Simulation summary

r2SCAN gives MoSn₃Zr₁₂O₃₂ in I4̄3m a ΔEf of -3.23 eV per atom. r2SCAN gives PtNi₈Ca₃ in R3̄m a ΔEf of -0.26 eV per atom.